At the DFT (r2SCAN) level, the (110) surface of Ag2HgGeS2Te2 (Fmm2) (9.0 Å film) (remark: doubtful: the cells may differ in a second way, such as a distortion that only some of them made, so their differences needn't come from the stated change) shows an E$_{surf}$ of 0.27 J m⁻². According to DFT (r2SCAN), GaRu$_5$Ti$_4$ (P4/mmm) has a mean density of states in a window of roughly ±0.4 eV centred on E$_F$ of 0.274 states/eV per atom. According to DFT (LDA), the point defect V_{Se}⁰ in Zn3SSeTe (Imm2) (vs. pure elements, 30 atoms/cell) (remark: doubtful: it includes the strain energy of another functional's geometry) has an E$_f$ of 3.86 eV. According to rev-vdW-DF2, an Al$_{In}$ center (next to 4 N) in In$_4$N$_3$As (Cm) (substituted fraction x = 1/16) has a mean density of states in a window of roughly ±0.4 eV centred on E$_F$ of 0.096 states/eV per atom. At the PET-OMat-S (machine-learned potential) level, a Ge$_{Al}$ center (8-fold site) in Al$_4$ZnIr$_5$ (P4/mmm) (substituted fraction x = 1/16) shows a ΔE$_{sub}$ of 2.28 eV. At the DFT (PBEsol) level, NbAlO$_4$(010) surface (P2$_1$2$_1$2) (4.9 Å thick film) shows an E$_{surf}$ of 1.11 J m⁻². At the rev-vdW-DF2 level, a V$_{Hf}^{×}$ center (11-fold site) in Bi$_2$GaHf$_6$ (P$\bar{6}$2m) (27-atom simulation cell) shows a mean density of states in a window of roughly ±0.4 eV centred on E$_F$ of 0.573 states/eV per atom. According to DFT (r2SCAN), Sn$_2$In$_2$Ag$_5$(010) surface (P$\bar{1}$) (5.1 Å thick film) (remark: doubtful) has a mean density of states in a window of roughly ±0.2 eV centred on E$_F$ of 0.353 states/eV per atom. At the DFT (r2SCAN) level, S substituting for O (5-fold site) in Mg6ZrO8 (Fm-3m) (1 in 32) shows a ΔE$_{sub}$ of 3.77 eV. At the r²SCAN+SOC level, InMgCa(10$\bar{1}$0) surface (P$\bar{6}$2m) (20.7 Å thick film) shows a WF of 3.15 eV. According to DFT (PBEsol), Zn$_6$W (Fm$\bar{3}$m) (remark: doubtful) has a mean density of states in a window of roughly ±0.4 eV centred on E$_F$ of 0.555 states/eV per atom. According to hybrid DFT (HSE06), Cd$_5$MgHg$_2$Te$_8$ (Pm) has a theoretical VBM–CBM gap of 1.11 eV. At the hybrid DFT (HSE06) level, HgBe$_3$Te$_4$ (P$\bar{4}$3m) shows a unit cell dimension a of 5.873 Å, a ρ$_{calc}$ of 6.051 g/cc, an average distance from each atom to its closest neighbor of 2.516 Å and an average distance between Te and its 4 nearest neighbours of 2.548 Å. According to hybrid DFT (HSE06), HfNH(110) surface (F$\bar{4}$3m) (10.4 Å thick film) has an E$_{vac}$ − E$_{VBM}$ of 5.03 eV. At the hybrid DFT (HSE06) level, the (001) surface of Hf4TiN5 (I4/m) (4.5 Å film) (remark: doubtful: it includes the strain energy of another functional's geometry) shows an E$_{surf}$ of 1.60 J m⁻². At the PBEsol+DMFT level, a Mn$_{W}$ center in h-WO$_3$ (P6/mmm) (doped with 16.7% manganese) shows a long-time d-shell moment in the paramagnet (maximum over sites) of 2.420 μB and a maximum short-time (τ = 0) d-shell moment of 2.785 μB.